DFT results

Crystal & Symmetry & System & Theory & Remark & Surface energy γ [J/m^2] \\
\hline
(100)-oriented ordered HgSe₀.₅Te₀.₅ surface & P4̄m2 & 11.2 Å film & DFT (LDA) & doubtful: it includes the strain energy of another functional's geometry & 0.27 \\